BAs (F-43m), under a constant hydrostatic pressure of 4 GPa, in shear on (111) along [11-2], other stresses relaxed, stress and strain counted from the hydrostatic state
functional: PBEsol
true shear stress at a shear strain of 21%: 15.5 GPa
true shear stress at a shear strain of 24.5%: 16.5 GPa
true shear stress at a shear strain of 28%: 17.1 GPa
true shear stress at a shear strain of 31.5%: 17.6 GPa
true shear stress at a shear strain of 35%: 18.0 GPa
true shear stress at a shear strain of 38.5%: 18.3 GPa

AlMo$_3$ (Pm$\bar{3}$n), Cr$_3$Si structure, sheared on the (011) plane in the [100] direction, all other stresses zero
functional: RPBE
true shear stress at a shear strain of 1.4%: 1.42 GPa
true shear stress at a shear strain of 3.5%: 3.53 GPa
true shear stress at a shear strain of 7%: 6.98 GPa
true shear stress at a shear strain of 10.5%: 10.3 GPa
true shear stress at a shear strain of 14%: 13.4 GPa
true shear stress at a shear strain of 17.5%: 16.1 GPa

ClNa (Fm$\bar{3}$m), sheared along [110] on (001), cell otherwise free to relax
functional: r2SCAN
true shear stress at a shear strain of 21%: 2.43 GPa
true shear stress at a shear strain of 24.5%: 2.63 GPa
true shear stress at a shear strain of 28%: 2.73 GPa
true shear stress at a shear strain of 31.5%: 2.76 GPa
true shear stress at a shear strain of 35%: 2.68 GPa

Si2N2O (Cmc21), sinoite structure, axes c < b < a, in shear on (100) along [001], other stresses relaxed
functional: PBEsol
true shear stress at a shear strain of 21%: 12.1 GPa
true shear stress at a shear strain of 24.5%: 14.0 GPa
true shear stress at a shear strain of 28%: 15.5 GPa
true shear stress at a shear strain of 30.3%: 16.0 GPa
true shear stress at a shear strain of 31.5%: 16.0 GPa
true shear stress at a shear strain of 32.4%: 15.6 GPa

Ge (Fd$\bar{3}$m), periodically ordered alloy containing 1 Ga_Ge per 16 Ge lattice sites, neutral Ge$_{15}$Ga supercell, space group F$\bar{4}$3m, (111)[11$\bar{2}$] shear, all other stress components relaxed
functional: r2SCAN
true shear stress at a shear strain of 1.4%: 0.48 GPa
true shear stress at a shear strain of 3.5%: 1.23 GPa
true shear stress at a shear strain of 7%: 2.35 GPa
true shear stress at a shear strain of 10.5%: 3.44 GPa
true shear stress at a shear strain of 14%: 4.39 GPa
true shear stress at a shear strain of 17.5%: 5.21 GPa

IrSi (Pnma), structure type MnP, b < a < c, shear plane (100), shear direction [010], all other σ$_{ij}$ = 0
functional: RPBE
true shear stress at a shear strain of 21%: 8.01 GPa
true shear stress at a shear strain of 24.5%: 7.85 GPa

AlN (P6$_3$mc), periodically ordered alloy containing 1 B_Al per 4 Al lattice sites, wurtzite, neutral Al$_3$BN$_4$ cell (Cm), whole (0001) planes of B, shear on the (10$\bar{1}$0) plane in the [$\bar{1}$2$\bar{1}$0] direction, other stresses relaxed
functional: PBEsol
remark: the cell distorts with no load, and only one orientation of that was followed; B has broken a bond, so the cell is no longer wurtzite
true shear stress at a shear strain of 19.2%: 10.1 GPa
true shear stress at a shear strain of 21%: 10.0 GPa
true shear stress at a shear strain of 24.5%: 8.96 GPa

FLi (Fm$\bar{3}$m), sheared along [11$\bar{2}$] on (111), cell otherwise free to relax
functional: RPBE
remark: past the first instability in r2SCAN
true shear stress at a shear strain of 42%: 6.43 GPa